First-principles data

At the r2SCAN level, cubic Al₇Cu₁₆Sm₆ (Fm3̄m) shows a volume of 16.4 Å³/atom.
At the r2SCAN+rVV10 level, tetragonal PbICl (lead chloride iodide) (P4/nmm) shows a volume of 30.4 Å³/atom.